Calculated properties

| formula | symmetry | case | theory | remark | result |
|---|---|---|---|---|---|
| hydroxylated α-Al2O3(1-102) surface, 4.1 terminal OH groups and 4.1 bridging OH groups per nm² | - | ordered monolayer of the aminosilane C22H49NSi (O-H* + R-SiMe2(NMe2) → O-SiMe2R* + HNMe2, R = octadecyl), molecular coverage 2.74 nm⁻², 2 per periodic cell | optB88-vdW on rev-vdW-DF2 geometries | not checked against measurements | ΔE_rxn per molecule (vs uncoated surface + gas, negative if favourable) -2.81 eV |
| Y–O bond cleavage in YF2(H2O)-OY(OH)2(H2O) (a cluster model of Y2O3) by HF2⁻ in aqueous solution | - | explicit solvation by 3 further H2O, 1 mol dm⁻³ etchant, mechanism in which the metal first coordinates the new ligand | ωB97M-V/SMD//B3LYP-D4 | this method missed its lab check; the change with temperature is unreliable; another path, with a much lower barrier, may be taken instead; the metal has fewer neighbors than in many solids, so may react far more easily than its film; the metal may hold too few waters; ωB97M-V's barriers on metals are below measured ones; forms with a further bridge, which can be much lower, were left out | free energy of activation ΔG_act (80 °C, max. rise from reactants or any prior minimum) 26.4 kJ/mol; log10 of the Eyring rate constant per bond (s⁻¹) at 80 °C and 1 M etchant 9.0 |
| third transition state in the aqueous cleavage of the Si-N bond of Si(NHSiH3)(NH2)2-NHSiH3 (a cluster model of silicon nitride) by two HF | - | 3 further explicit waters, etchant at 1 mol/L, its parts already together, associative path; at this point: Si-F forms | ωB97M-V/SMD//B3LYP-D4 | - | Wiberg bond order (WBO) of the silicon–nitrogen bond to the leaving group 0.74; q_IAO(central Si) 1.79 e; IAO atomic charge on the departing N atom -1.20 e; Si-F Wiberg bond order (forming bond) 0.09 |
| zinc blende AlN with B on 12.5% of the cation sites and Gd on 12.5% of the cation sites | - | stress-free, one quasi-random Al36B6Gd6N48 cell | DFT (LDA) | not checked against measurements | unit-cell dimension a 4.385 Å |
| amorphous indium gallium zinc oxide with an atomic ratio of In:Ga:Zn = 1:2:1 | - | O atom (bonded to 1 In, 1 Ga and 1 Zn; to 1 In, 1 Ga and 2 Zn without the defect; 2.11 Å from the defect) at an O vacancy (charge +2; the missing O was bonded to 2 In, 1 Ga and 1 Zn; nearest metals Ga at 2.1 Å, In at 2.3 Å, Zn at 2.6 Å, In at 3.1 Å and Zn at 3.3 Å) | LAK on r2SCAN geometries | such values missed their lab check; a learned potential made the glass | C_Q(¹⁷O) 3.84 MHz |
| non-crystalline Ti30Si45C25 | - | quenched from the melt | DFT-PBEsol | some light atoms bonded to each other; not fully relaxed; a learned potential made the glass | density of states at the Fermi energy N(EF) 0.44 states/(eV atom) |
| clean monoclinic HfO2(-111) substrate after H2Se adsorption | - | molecular adsorption, coverage 0.76 nm⁻² | r2SCAN+rVV10 | at best metastable, as a reacted form is lower in r2SCAN+rVV10 | shortest Se_ads–Hf_surf bond distance 3.08 Å; maximum change in Se–H bond length upon adsorption 0.032 Å |
| 4H-silicon carbide | - | defect pair of carbon-site oxygen and silicon-site boron (OC–BSi), 4H polytype, charge 0, Cs symmetry, local vibrational mode: the only one, mostly of atoms other than the defect's B and O, in a phonon gap | PBEsol at r2SCAN's lattice | its lab check passed, but had no case like this | harm. freq. 707 cm-1 |
| a single Pd adatom at an A step (with a square microfacet) of Au(111) | - | - | transition-state theory on r2SCAN+rVV10 | this method missed its lab check on barriers; the prefactor is assumed, and may be tenfold off; only a scale, as the barrier is under 3 kT | kex,down per path (T = 400 °C) 7.7e+10 s⁻¹ |
| amorphous In-Zn oxide (In:Zn = 1:2) | - | O atom (bonded to 2 In and 2 Zn; 2.90 Å from the defect) at an O vacancy with one H 3.9 Å away (charge -1; as H on metal; the missing O was bonded to 1 In and 3 Zn; the metals nearest to the vacant site are In at 1.7 Å, Zn at 1.8 Å, In at 2.4 Å, In at 2.5 Å and Zn at 3.2 Å) | DFT (r2SCAN) | such values missed their lab check; a learned potential made the glass; it may ionize in a larger cell; metals trap two of the electrons, and in HSE06 such forms are almost never as stable as charge +1; includes a lasting rearrangement of the glass | C_Q(¹⁷O) -2.81 MHz; asymmetry parameter of the nuclear quadrupole interaction 0.41 |
| MoI4 adsorbed on Si-terminated tetragonal MoSi2(112) precovered with 4.0 N(CH3)2 per nm² | - | 1.24 nm² cell | optB88-vdW//rev-vdW-DF2 | the same calculation in rev-vdW-DF2 missed its lab check on clean surfaces; it may split as it lands; an adsorbed state may be short-lived; it binds differently on the clean surface | ΔE_ads relative to the clean surface (positive = weaker adsorption) 2.57 eV |
| aqueous cleavage of the Si-O bond of SiF-O at a corner of the prism Si6O9, on the edge between its two triangles, whose other corners bear H (a cluster model of SiO2) by water (helped by H3PO4) | - | plus 3 explicit H2O, etchant conc. 1 M, proceeding associatively | ωB97M-V/C-PCM//B3LYP-D4 | this method missed its lab check | ΔG of the product complex vs. separated reactants (25 °C) 20.4 kJ/mol |
| SiH3N(CH3)2 adsorbed on Si-terminated C54-TiSi2(111) precovered with 4.4 CH3CH(CH3)O per nm² | - | 1.36 nm² cell | rev-vdW-DF2 | this method missed its lab check on clean surfaces; the surface itself rearranges; the layer rearranges into a lower form than its reference; an adsorbed state may be short-lived; it may split as it lands; the search may have missed a lower arrangement of the layer; it binds differently on the clean surface | ΔE_ads relative to the clean surface (positive = weaker adsorption) 0.70 eV |
| amorphous InGaZnO4 with 6.9 OH per nm² | - | band of the O-H stretch of hydrogen-bonded OH bonded to Ga (one mode per cell) at the reacting site before the step O-HfCl3* + H2O → O-HfCl2(OH)* + HCl (earlier: HfCl4 binds at O-H and loses Cl as HCl), 1.2 nm² cell | DFT-PBEsol | not checked against measurements; one small patch, and a learned potential made the glass; other bonds also changed, which the equation doesn't show; rough, from few k-points | IIR per cell (in-plane, x + y) 640 km/mol |
| wurtzite gallium nitride | P63mc | defect pair of a missing nitrogen atom and gallium-site zinc (VN–ZnGa), charge +1, spin 1/2, about Cs symmetry, nucleus: Ga with 4 N at 1.93 to 2.00 Å, 5.28 Å from the atom with the most spin, mean of 2 alike | DD-PBE0 on HSE06 geometries | this charge is never the stable one | CQ(⁶⁹Ga) 15.8 MHz; Voronoi spin population of the atom 0.004 electrons |
| bare Ta(110) | - | ordered monolayer of the thiol C11H24OS (R-SH → RS* + ½ H2, R = 11-hydroxyundecyl), 5.21 molecules per nm², 2 per cell | optB88-vdW on rev-vdW-DF2 geometries | this kind of calculation missed its lab check; such changes were mostly too negative; noisy by about 0.05 eV | change in work function after coating (Δφ) -1.90 eV |